First-principles data

4H-silicon carbide, Ni_{i} defect, 4H polytype, charge +1, 1 unpaired electron(s) / DFT-PBEsol (remark: rough, as its electronic state depends on the k-points; sensitive to a small gap between the defect's levels) / stretching force constant between Ni and C (the nearest C) 12.1 eV/Å² / stretching force constant between Ni and C (the 2nd nearest C) 9.2 eV/Å² / stretching force constant between Ni and C (the 3rd nearest C) 8.0 eV/Å² / stretching force constant between Ni and C (the 4th nearest C) 6.8 eV/Å² / stretching force constant between Ni and Si (the nearest Si) 6.4 eV/Å² / stretching force constant between Ni and Si (the 2nd nearest Si) 6.1 eV/Å²